[rev-vdW-DF2] AlH2F/γ-TiAl(110) (Al-terminated) (remark: this method missed its lab check on binding energies; a bond is so stretched that an adsorbate may be little more than its pieces): harmonic free energy of adsorption at 10 Pa (200 °C) = -0.71 eV, harmonic free energy of adsorption at 10 Pa (300 °C) = -0.46 eV, harmonic free energy of adsorption at 10 Pa (400 °C) = -0.20 eV
[rev-vdW-DF2] SiI3OC(CH3)(CHC(CH3)(O)) adsorbate on the Co/Si-terminated (100) surface of CoSi (remark: this method missed its lab check on binding energies; a lower, chelated state may have been missed): harmonic free energy of adsorption at 10 Pa (200 °C) = -1.20 eV, harmonic free energy of adsorption at 10 Pa (300 °C) = -0.87 eV, harmonic free energy of adsorption at 10 Pa (400 °C) = -0.54 eV
[rev-vdW-DF2] O2 adsorbed on Si-terminated C54-TiSi2(111) (remark: this method missed its lab check on binding energies; some starts fell apart, so it may be short-lived): harmonic free energy of adsorption at 10 Pa (200 °C) = -1.29 eV, harmonic free energy of adsorption at 10 Pa (300 °C) = -1.05 eV, harmonic free energy of adsorption at 10 Pa (400 °C) = -0.81 eV
[rev-vdW-DF2] cyclo[CH2CH2CH2CH2CHCH] surface species on molybdenum (110) (remark: this method missed its lab check on binding energies): harmonic free energy of adsorption at 10 Pa (200 °C) = -0.49 eV, harmonic free energy of adsorption at 10 Pa (300 °C) = -0.21 eV, harmonic free energy of adsorption at 10 Pa (400 °C) = 0.06 eV
[rev-vdW-DF2] SiCl(CH3)3 adsorbed on Ir(111) (remark: this method missed its lab check on binding energies): harmonic free energy of adsorption at 10 Pa (200 °C) = 0.56 eV, harmonic free energy of adsorption at 10 Pa (300 °C) = 0.80 eV, harmonic free energy of adsorption at 10 Pa (400 °C) = 1.03 eV
[r2SCAN+rVV10//rev-vdW-DF2] tmeda adsorbed on Al/Ni-terminated NiAl(110), tmeda: tetramethylethylenediamine (remark: the same calculation in rev-vdW-DF2 missed its lab check on binding energies): harmonic free energy of adsorption at 10 Pa (200 °C) = -0.06 eV, harmonic free energy of adsorption at 10 Pa (300 °C) = 0.24 eV, harmonic free energy of adsorption at 10 Pa (400 °C) = 0.53 eV
[r2SCAN+rVV10//rev-vdW-DF2] NO adsorbed on Si-terminated t-WSi2(112) (remark: the same calculation in rev-vdW-DF2 missed its lab check on binding energies; the surface itself rearranges): harmonic free energy of adsorption at 10 Pa (200 °C) = -1.44 eV, harmonic free energy of adsorption at 10 Pa (300 °C) = -1.18 eV, harmonic free energy of adsorption at 10 Pa (400 °C) = -0.92 eV
[r2SCAN+rVV10//rev-vdW-DF2] cyclo[CH2CH2CH2CH2CH2] adsorbed on Mo/N-terminated β-Mo2N(001) (remark: the same calculation in rev-vdW-DF2 missed its lab check on binding energies): harmonic free energy of adsorption at 10 Pa (200 °C) = 0.40 eV, harmonic free energy of adsorption at 10 Pa (300 °C) = 0.64 eV, harmonic free energy of adsorption at 10 Pa (400 °C) = 0.88 eV
[rev-vdW-DF2] H2 adsorbed on the (110) facet of Al3Ta with Al as the terminating layer (remark: this method missed its lab check on binding energies): harmonic free energy of adsorption at 10 Pa (200 °C) = 0.64 eV, harmonic free energy of adsorption at 10 Pa (300 °C) = 0.77 eV, harmonic free energy of adsorption at 10 Pa (400 °C) = 0.90 eV
[rev-vdW-DF2] SiF2I2 adsorbed on Si-terminated hexagonal MoSi2(10-11) (remark: this method missed its lab check on binding energies): harmonic free energy of adsorption at 10 Pa (200 °C) = 0.77 eV, harmonic free energy of adsorption at 10 Pa (300 °C) = 1.03 eV, harmonic free energy of adsorption at 10 Pa (400 °C) = 1.28 eV
[rev-vdW-DF2] SiF3CH3/W(110) (remark: this method missed its lab check on binding energies): harmonic free energy of adsorption at 10 Pa (200 °C) = 0.82 eV, harmonic free energy of adsorption at 10 Pa (300 °C) = 1.04 eV, harmonic free energy of adsorption at 10 Pa (400 °C) = 1.26 eV
[optB88-vdW//rev-vdW-DF2] CH3I adsorbed on the (10-12) facet of TaSi2 with Si as the terminating layer (remark: the same calculation in rev-vdW-DF2 missed its lab check on binding energies): harmonic free energy of adsorption at 10 Pa (200 °C) = 0.52 eV, harmonic free energy of adsorption at 10 Pa (300 °C) = 0.75 eV, harmonic free energy of adsorption at 10 Pa (400 °C) = 0.97 eV
[rev-vdW-DF2] Si/Ti-terminated Ti5Si3(0001) with adsorbed SiCl2 (remark: this method missed its lab check on binding energies; the program warned about an electronic state; some starts fell apart, so it may be short-lived): harmonic free energy of adsorption at 10 Pa (200 °C) = -2.23 eV, harmonic free energy of adsorption at 10 Pa (300 °C) = -1.96 eV, harmonic free energy of adsorption at 10 Pa (400 °C) = -1.69 eV
[RPBE//rev-vdW-DF2] MoCl4 adsorbed on the (110) facet of Mo5Si3 with Si as the terminating layer (remark: the same calculation in rev-vdW-DF2 missed its lab check on binding energies; a bond is so stretched that an adsorbate may be little more than its pieces; some starts fell apart, so it may be short-lived): harmonic free energy of adsorption at 10 Pa (200 °C) = -0.27 eV, harmonic free energy of adsorption at 10 Pa (300 °C) = 0.02 eV, harmonic free energy of adsorption at 10 Pa (400 °C) = 0.32 eV
[optB88-vdW//rev-vdW-DF2] CH3Cl adspecies on the Si-terminated (011) surface of PtSi (cell axes b < a < c) (remark: the same calculation in rev-vdW-DF2 missed its lab check on binding energies): harmonic free energy of adsorption at 10 Pa (200 °C) = 0.68 eV, harmonic free energy of adsorption at 10 Pa (300 °C) = 0.89 eV, harmonic free energy of adsorption at 10 Pa (400 °C) = 1.09 eV
[RPBE//rev-vdW-DF2] AlCl3 adsorbed on the (110) facet of Al3Ti with Al as the terminating layer (remark: the same calculation in rev-vdW-DF2 missed its lab check on binding energies): harmonic free energy of adsorption at 10 Pa (200 °C) = 0.03 eV, harmonic free energy of adsorption at 10 Pa (300 °C) = 0.28 eV, harmonic free energy of adsorption at 10 Pa (400 °C) = 0.53 eV